Computed values

monoclinic Cs<sub>2</sub>CaThSe<sub>4</sub> (P2/m, no. 10)
functional: DFT (PBEsol)
hole mass (harmonic mean over directions): 0.840 m_e
shear modulus (Hill average): 19.02 GPa
Young's modulus (Hill average): 48.10 GPa
highest zone-centre vibration of the computed cell: 198.2 cm⁻¹
Poisson's ratio (Hill average): 0.264
longitudinal speed of sound in a polycrystal: 3.339 km/s

monoclinic CaLa<sub>2</sub>Ni<sub>2</sub> (P2/m, no. 10)
functional: OFR2
calculated band gap: 0.00 eV

cinnabar (HgS) (P3<sub>2</sub>21, no. 154)
functional: HSE06+D3
calculated band gap: 2.58 eV
experiment: band gap = 2.0 eV (hexagonal, 300 K)

monoclinic Ti<sub>2</sub>MoGa<sub>2</sub> (C2/m, no. 12)
functional: HSE06 hybrid DFT
remark: doubtful: it relaxed to a cell whose proportions differ from the given one's by over 8%
calculated band gap: 0.00 eV